{"compound": "AlN", "system": "Ta on the Al site (Ta_Al), charge +1, spin 1/2, about Cs symmetry, nucleus: Al with 4 N at 1.86 to 1.90 Å, 3.2 Å from the atom with the most spin, mean of 2 alike", "method": "r²SCAN on HSE06 geometries", "remark": "the isotropic part lacks core polarization", "isotropic ²⁷Al hyperfine coupling a [MHz]": 24.4, "axial ²⁷Al hyperfine coupling b (A∥ = a + 2b) [MHz]": 1.78}
{"compound": "θ-Al2O3", "space_group": "C2/m", "system": "N on O's site next to Si on Al's site, charge +1, spin 1/2, on the Al site with 4 O at a mean 1.77 Å and the O site with 3 Al at a mean 1.79 Å, about C1 symmetry, nucleus: Al with 5 O at 1.87 to 2.00 Å and 1 N at 1.97 Å, 1.97 Å from the atom with the most spin", "method": "HSE06", "remark": "the isotropic part lacks core polarization", "isotropic ²⁷Al hyperfine coupling a [MHz]": -22.6, "axial ²⁷Al hyperfine coupling b (A∥ = a + 2b) [MHz]": 0.67}